Computed values

We ran r²SCAN on an extra He atom in amorphous Ta4N5 (in one cell, at the highest saddle of the easiest endless path, with nearby atoms Ta 1.88, N 2.10, Ta 2.11, Ta 2.28 Å away) (remark: a learned potential made the glass) and found that its AIM charge of He is -0.12 e, its approximate volume change per added He atom is 6.2 Å³ and its max. displacement u_max of the host atoms (reached by Ta) is 0.36 Å.